Pt₂RhO₆ (C2/m) was studied in r2SCAN+rVV10, where its in-plane electron mass equals 3.0 mₑ, its DOS effective mass m_d* of the conduction band equals 4.6 mₑ, its CB effective density of states at 300 K equals 2.4e+20 cm^-3, its CB1–CB2 separation within the CBM spin channel equals 1.62 eV, its effective mass of holes equals 1.7 mₑ and its intralayer hole effective mass equals 1.3 mₑ.

C₁₆H₁₂MnN₂O₄ (P1̄) was studied in r2SCAN+rVV10, where its in-plane electron mass equals 1.9 mₑ, its DOS effective mass m_d* of the conduction band equals 2.1 mₑ, its CB effective density of states at 300 K equals 7.4e+19 cm^-3, its CB1–CB2 separation within the CBM spin channel equals 0.27 eV, its hole DOS effective mass equals 16 mₑ and its valence-band effective DOS at 300 K equals 1.7e+21 cm^-3.

WNBr3 (P-1) was studied in r2SCAN+rVV10, where its in-plane electron mass equals 3.9 mₑ, its DOS effective mass m_d* of the conduction band equals 5.2 mₑ, its CB effective density of states at 300 K equals 3e+20 cm^-3, its CB1–CB2 separation equals 0.02 eV, its effective mass of holes equals 4.5 mₑ and its intralayer hole effective mass equals 6.1 mₑ.

Within r²SCAN, ZrB₁₂H₁₂ (C2/c) is found to have an in-plane electron mass of 0.57 mₑ, a DOS effective mass m_d* of the conduction band of 3.0 mₑ, a CB effective density of states at 300 K of 1.3e+20 cm^-3, a CB1–CB2 separation within the CBM spin channel of 0.39 eV, an effective mass of holes of 1.7 mₑ and an intralayer hole effective mass of 1.1 mₑ.

Within r2SCAN+rVV10, InOAt (Pmmn) is found to have an in-plane electron mass of 0.14 mₑ, a DOS effective mass m_d* of the conduction band of 0.14 mₑ, a CB effective density of states at 300 K of 1.4e+18 cm^-3, a CB1–CB2 separation of 2.29 eV, an effective mass of holes of 0.72 mₑ and an intralayer hole effective mass of 0.48 mₑ.

AlCl₂F (Immm) was studied in r2SCAN+rVV10, where its in-plane electron mass equals 0.68 mₑ, its DOS effective mass m_d* of the conduction band equals 1.3 mₑ, its CB effective density of states at 300 K equals 3.8e+19 cm^-3, its CB1–CB2 separation equals 2.38 eV, its effective mass of holes equals 2.0 mₑ and its intralayer hole effective mass equals 1.4 mₑ.

LiSbOS (Pca21) was studied in r2SCAN+rVV10, where its in-plane electron mass equals 0.29 mₑ, its DOS effective mass m_d* of the conduction band equals 2.0 mₑ, its CB effective density of states at 300 K equals 7e+19 cm^-3, its CB1–CB2 separation equals 0.00 eV, its effective mass of holes equals 0.85 mₑ and its intralayer hole effective mass equals 0.72 mₑ.

Tl₂Te₂O₅ (P2₁/c) was studied in r2SCAN+rVV10, where its in-plane electron mass equals 0.54 mₑ, its DOS effective mass m_d* of the conduction band equals 1.0 mₑ, its CB effective density of states at 300 K equals 2.6e+19 cm^-3, its CB1–CB2 separation equals 0.11 eV, its effective mass of holes equals 2.0 mₑ and its intralayer hole effective mass equals 2.8 mₑ.

NH₄FePO₄·H₂O (Pc) was studied in r2SCAN+U+rVV10, where its in-plane electron mass equals 0.80 mₑ, its DOS effective mass m_d* of the conduction band equals 0.65 mₑ, its CB effective density of states at 300 K equals 1.3e+19 cm^-3, its CB1–CB2 separation within the CBM spin channel equals 0.12 eV, its hole DOS effective mass equals 41 mₑ and its valence-band effective DOS at 300 K equals 6.6e+21 cm^-3.

NaWF₆ (P1̄) was studied in r2SCAN+U+rVV10, where its in-plane electron mass equals 25 mₑ, its DOS effective mass m_d* of the conduction band equals 20 mₑ, its CB effective density of states at 300 K equals 2.3e+21 cm^-3, its CB1–CB2 separation within the CBM spin channel equals 0.00 eV, its effective mass of holes equals 49 mₑ and its intralayer hole effective mass equals 37 mₑ.

BiBr2F (Immm) was studied in r2SCAN+rVV10, where its in-plane electron mass equals 0.44 mₑ, its DOS effective mass m_d* of the conduction band equals 2.2 mₑ, its CB effective density of states at 300 K equals 7.9e+19 cm^-3, its CB1–CB2 separation equals 0.76 eV, its effective mass of holes equals 2.0 mₑ and its intralayer hole effective mass equals 1.5 mₑ.

Within r2SCAN+rVV10, BiGaSe₃ (Ama2) is found to have an in-plane electron mass of 0.28 mₑ, a DOS effective mass m_d* of the conduction band of 0.26 mₑ, a CB effective density of states at 300 K of 3.4e+18 cm^-3, a CB1–CB2 separation of 0.33 eV, an effective mass of holes of 1.2 mₑ and an intralayer hole effective mass of 1.0 mₑ.

Within r2SCAN+rVV10, In₂(C₂O₄)₃·6H₂O (P2₁/c) is found to have an in-plane electron mass of 6.1 mₑ, a DOS effective mass m_d* of the conduction band of 5.8 mₑ, a CB effective density of states at 300 K of 3.5e+20 cm^-3, a CB1–CB2 separation of 0.00 eV, an effective mass of holes of 15 mₑ and an intralayer hole effective mass of 28 mₑ.

NpSeI (Pmmn) was studied in r2SCAN+rVV10, where its in-plane electron mass equals 2.0 mₑ, its DOS effective mass m_d* of the conduction band equals 5.1 mₑ, its CB effective density of states at 300 K equals 2.9e+20 cm^-3, its CB1–CB2 separation within the CBM spin channel equals 0.00 eV, its effective mass of holes equals 1.5 mₑ and its intralayer hole effective mass equals 1.0 mₑ.

YSbSe₃ (P2₁/m) was studied in r2SCAN+rVV10, where its in-plane electron mass equals 0.38 mₑ, its DOS effective mass m_d* of the conduction band equals 1.2 mₑ, its CB effective density of states at 300 K equals 3.4e+19 cm^-3, its CB1–CB2 separation equals 0.34 eV, its effective mass of holes equals 0.69 mₑ and its intralayer hole effective mass equals 0.66 mₑ.

nickel(III) fluoride (NiF₃) (C2/m) was studied in r2SCAN+U+rVV10, where its in-plane electron mass equals 5.8 mₑ, its DOS effective mass m_d* of the conduction band equals 8.3 mₑ, its CB effective density of states at 300 K equals 6e+20 cm^-3, its CB1–CB2 separation within the CBM spin channel equals 0.28 eV, its effective mass of holes equals 17 mₑ and its intralayer hole effective mass equals 25 mₑ.